DFT results

Calculations on hexagonal Sc2NCl (P63/mmc, no. 194) with phonons alone in PBEsol, at 300 K yield an electronic mean free path ℓ at room temperature of 13.3 nm.
With Boltzmann equation in PET-MAD, on a structure that the potential relaxed and DFT didn't, we obtain for trigonal NaYAs4O12 (P-31m, no. 162) (temperature: 300) an average phonon thermal conductivity at room temperature from Boltzmann transport with an ML potential of 8.28 W/(m K), a phonon thermal conductivity in the direction of highest conductivity at room temperature from Boltzmann transport calculations with an ML potential of 11.93 W/(m K), a κ_L along the lowest-κ direction at room temperature (MLIP, BTE) of 1.00 W/(m K), a max-to-min anisotropy ratio of the phonon thermal conductivity at room temperature from BTE calculations with a machine-learned force field of 11.91, a κ_L,avg (300 K, isotopically pure, BTE, MLIP) of 8.29 W/(m K) and a MLIP-BTE average phonon linewidth normalized by frequency at room temperature of 1.3 %.
Calculations on orthorhombic Zn6Ge3Se5S7 (P2221, no. 17) with r²SCAN yield a formation energy from the elements of -0.7 eV/atom.
With r²SCAN, we obtain for orthorhombic zirconium vanadate (Pnnm, no. 58) a ρ of 2.72 g/cm^3, an energy relative to competing phases of -36 meV/atom and a cohesive energy of 6.38 eV/atom. Experimentally, ZrV2O7 (cubic, Pa-3) has a density of 3.0223 g/cm³ (ceramic, 300 K, XRD Rietveld refinement).
With r²SCAN, we obtain for orthorhombic NaLi2H3 (Immm, no. 71) a magnetic moment of 0.0 μB per atom.
With r²SCAN, we obtain for Ra2MgF6 (P-3m1) a magnetic moment of 0.0 μB per atom.
Calculations on rhombohedral thorium nitride fluoride (R-3m, no. 166) with HSE06 yield a total (electronic + ionic) dielectric constant of 19.
Calculations on tetragonal Cu2ZrTeI4 (I4, no. 79) with r2SCAN+rVV10 yield a formation energy from the elements of -0.5 eV/atom.
With rev-vdW-DF2, we obtain for orthorhombic AsP (Cmc21, no. 36) a formation energy from the elements of 0.1 eV/atom.
Calculations on orthorhombic GaTeI (Pnnm, no. 58) with optB86b-vdW yield a volume of 34 Å3/atom.
With r²SCAN, we obtain for Al3BC (P63/mmc) a magnetic moment of 0.0 μB per atom.
Calculations on tetragonal WOsRh2 (P4/mmm, no. 123) with r²SCAN yield a ρ of 16.96 g/cm^3, an energy relative to competing phases of 72 meV/atom, a cohesive energy of 6.89 eV/atom and a total density of states (TDOS) at E_F of 0.41 per eV per atom.